potassium lanthanum protactinium selenide K2La2PaSe6 (C2/m) by r2SCAN+rVV10 -> closest Pa–Se contact distance 2.87 Å, closest La–Se contact distance 3.01 Å, closest K–Se contact distance 3.32 Å
thallium uranium tin telluride Tl2U2SnTe6 (C2/m) by r2SCAN+rVV10 -> closest U–Te contact distance 3.06 Å, closest Sn–Te contact distance 3.17 Å, closest Tl–Te contact distance 3.40 Å